Simulation summary

crystal & space group & system & theory & remark & result \\
\hline
Fe4Al3Ge & P4/mmm & - & DFT (r2SCAN) & - & calculated energy gap 0.00 eV \\
Pd2S3 & Pmmn & - & G0W0@r2SCAN, with spin-orbit coupling where it matters, at 300 K & - & G0W0 electron density-of-states effective mass 2.19 mₑ \\
OsIr2ZnGa2Ge2 & P-4n2 & (110) facet & DFT (r2SCAN) & may be polar & surface formation energy 1.85 J m⁻² \\
Y3BiTe2 & Immm & - & the Boltzmann equation for a metal (on r2SCAN's electron-phonon coupling, with PBEsol's spin-orbit correction) & - & electronic mean free path ℓ at T = 300 K from r²SCAN, with any spin–orbit coupling correction included 4.9 nm; intrinsic (phonon-limited) resistivity ρe-ph at T = 300 K (r²SCAN plus SOC correction, if any) 36.05 micro-ohm cm; 300 K resistivity of 8-nm-wide square nanowires from r2SCAN, corrected for spin-orbit interaction where applicable 46.4 micro-ohm cm; Drude relaxation time at 300 K (r2SCAN, with any spin-orbit correction) 6.4 fs; ratio of the largest to the smallest principal resistivity 1.11; lowest principal resistivity ρ_min at 300 K (phonon scattering only) 34.47 micro-ohm cm \\
Ti2InN & P4/nmm & (001) facet & DFT (r2SCAN) & - & surface formation energy 0.61 J m⁻² \\
BeB38As38Te & P3 & (10-10) facet & DFT (r2SCAN) & - & surface formation energy 1.65 J m⁻² \\
LaBiMgSiO6 & P2_1 & wavelength: 589 & HSE06 with independent particles & - & HSE06 absorption coefficient at 589 nm 0 per μm; electronic dielectric constant ε∞ (HSE06, IPA) 4.39; HSE06 Abbe number 34.6 \\
Li2Ge4S9 & Imm2 & - & r2SCAN+D4 & - & crystallographic density Dx 3.01 g cm⁻³; E_hull (compound itself excluded from the hull) 29 meV/atom \\